Compound & Symmetry & Functional & Remark & Result \\
\hline
VMo2Al & P42/mmc & r2SCAN meta-GGA & - & optical reflectivity R at 450 nm 57 %; optical reflectivity R at 550 nm 58 %; optical reflectivity R at 633 nm 59 %; optical reflectivity R at 650 nm 59 % \\
HfCuSi & Pnma & r2SCAN meta-GGA & - & Cu NQCC (absolute value) 8.72 MHz; highest NQR transition frequency for Cu 4.67 MHz; zz component of the Si electric-field-gradient tensor in its principal axis system 3.04 ×10²¹ V/m²; Si-site field-gradient asymmetry parameter 0.18 \\
stillwellite-type PrGeBO$_5$ & P3$_1$, trigonal & r2SCAN meta-GGA & 4f levels left out & linear pressure coefficient of E$_g$ 27.5 meV/GPa; calculated derivative of the band gap with respect to ln V -4.05 eV; calculated dE_g^dir/d ln V -3.91 eV; modulus of hydrostatic compression 147 GPa \\
K2NaLiS2 & Ibam & r2SCAN meta-GGA & - & hole effective mass along a 1.6 m_e; m*$_h$,∥c 1.6 m_e; hole mass along the b-axis 40 m_e \\
SrNi3Zn2 & P6/mmm & r2SCAN meta-GGA & - & modulus of rigidity (G) 53.6 GPa; Young modulus 137 GPa; Poisson's ratio 0.28; volumetric mass density 7.12 g/cm³; modulus of hydrostatic compression 104 GPa; universal anisotropy index (5G_V/G$_R$ + K$_V$/K$_R$ − 6) 0.09 \\
orthorhombic F6 K1 Pb2 Rb1 & Amm2, orthorhombic & r2SCAN meta-GGA & - & hole effective mass along a 0.82 m_e; m*$_h$,∥c 1.0 m_e; hole mass along the b-axis 1.1 m_e \\
Ba9Sn3N2 & P-3m1 & r2SCAN meta-GGA & - & Ba 5p orbital occupancy per atom 6.0; barycentre of the filled part of the Ba 5p band referenced to the Fermi energy -14.09 eV; Sn 5s orbital occupancy per atom 1.7; barycentre of the filled part of the Sn 5s band referenced to the Fermi energy -6.23 eV; Sn 5p orbital occupancy per atom 4.2; barycentre of the filled part of the Sn 5p band referenced to the Fermi energy -0.88 eV \\
Sr2Ti4O9F2 & C2/m & HSE06 hybrid DFT & - & calculated band-gap energy 4.24 eV \\